First-principles data

[AM05] CdHg7Te8 (R3m) (remark: doubtful: it includes the strain energy of another functional's geometry): E_f = -0.23 eV atom⁻¹
[PET-OMat-S (machine-learned potential)] SnSi3C2Ge2 (Cm): E_f = 0.32 eV atom⁻¹
[SevenNet-l3i5 (machine-learned potential)] Pb2HgO2Cl2 (C2/m): E_f = -1.00 eV atom⁻¹
[DFT-PBEsol] triclinic Cl6 In1 Pd1 (P-1, no. 2): E_f = -0.71 eV atom⁻¹
[DFT-PBEsol] triclinic Na1 O4 S1 (P-1, no. 2): E_f = -1.50 eV atom⁻¹
[PET-OMat-S (machine-learned potential)] tetragonal Fe4 Mn5 Ni1 (P4/mmm, no. 123): E_f = 0.07 eV atom⁻¹
[vdW-DF-cx] hexagonal Hf1 O6 Sc2 Zn1 (P-6m2, no. 187) (remark: doubtful: it includes the strain energy of another functional's geometry): E_f = -3.08 eV atom⁻¹
[RPA@r²SCAN] cubic Cu1 In1 Ni2 (Fm-3m, no. 225): E_f = -0.08 eV atom⁻¹
[RPA@PBEsol] FeAg3 (Pm-3m) (remark: not the ground state; doubtful: it includes the strain energy of another functional's geometry): E_f = 0.27 eV atom⁻¹
[DFT-r2SCAN] rhombohedral Cu1 Nb2 Ta1 W4 (R-3m, no. 166): E_f = 0.12 eV atom⁻¹
[optB86b-vdW] CoNi (Pm-3m): E_f = 0.16 eV atom⁻¹
[DFT-r2SCAN] tetragonal Mn2 P2 Y1 (I4/mmm, no. 139) (remark: doubtful: it relaxed to a cell whose proportions differ from the given one's by over 8%): E_f = -0.93 eV atom⁻¹
[MS-PBEl] monoclinic Ag2 S3 Sn1 Te1 Zn1 (Cm, no. 8), Cm ordered phase, 67% dissimilar pairs (remark: doubtful: it includes the strain energy of another functional's geometry): E_f = -0.23 eV atom⁻¹
[SevenNet-0 (machine-learned potential)] LiLu2NbO6 (P21/c): E_f = -3.09 eV atom⁻¹
[PET-OMat-S (machine-learned potential)] tetragonal Pb5 S4 Se1 (I4/m, no. 87): E_f = -0.55 eV atom⁻¹
[DFT-HSE06] tetragonal Ag1 Br7 Rb2 (I4/mmm, no. 139): E_f = -0.87 eV atom⁻¹
[DFT-PBEsol] LiAgTlAlS4 (I-4): E_f = -0.71 eV atom⁻¹
[BLYP] Cu2ZnSnO4 (P-1), P-1 order (remark: doubtful: it includes the strain energy of another functional's geometry): E_f = -1.10 eV atom⁻¹
[r²SCAN+rVV10] orthorhombic Cr1 O3 Si1 (Pmma, no. 51) (remark: not the ground state): E_f = -2.56 eV atom⁻¹
[DFT-PBEsol] tetragonal Al1 Hf5 In4 (P4/mmm, no. 123): E_f = -0.27 eV atom⁻¹
[DFT-r2SCAN] Co3Pt5 (Pmm2): E_f = -0.03 eV atom⁻¹
[DFT-r2SCAN] trigonal Co5 Pt2 Rh1 (P3m1, no. 156): E_f = -0.01 eV atom⁻¹
[WC] rhombohedral Al3 As8 Ga5 (R3m, no. 160), R3m ordered phase, 38% dissimilar pairs (remark: doubtful: it includes the strain energy of another functional's geometry): E_f = -0.38 eV atom⁻¹
[SOGGA11] trigonal Cu1 Ge2 S1 Se2 (P3m1, no. 156): E_f = -0.19 eV atom⁻¹
[vdW-DF2] tetragonal Cr1 Ir9 Sc2 (P4/mmm, no. 123) (remark: doubtful: it includes the strain energy of another functional's geometry): E_f = -0.45 eV atom⁻¹
[DFT (LDA)] trigonal Ir3 Nb2 Ru3 (P-3m1, no. 164): E_f = -0.35 eV atom⁻¹
[DFT-PBEsol] hexagonal Au2 Ba1 Si1 (P63/mmc, no. 194): E_f = -0.47 eV atom⁻¹
[revTPSS] monoclinic As2 Sc4 Se3 (C2/m, no. 12) (remark: doubtful: it includes the strain energy of another functional's geometry): E_f = -1.49 eV atom⁻¹
[OFR2] Y4Ni3Pt (P4/mmm) (remark: doubtful: it includes the strain energy of another functional's geometry): E_f = -0.57 eV atom⁻¹
[SCAN] orthorhombic Al1 Cu1 Ga1 Y1 (Cmc21, no. 36) (remark: doubtful: it includes the strain energy of another functional's geometry): E_f = -0.57 eV atom⁻¹
[r²SCAN+rVV10] orthorhombic Co1 Ru1 Si3 V1 (Pmm2, no. 25): E_f = -0.37 eV atom⁻¹
[DFT (LDA)] monoclinic H3 I1 Li1 N1 (P21, no. 4) (remark: doubtful: it includes the strain energy of another functional's geometry): E_f = -0.89 eV atom⁻¹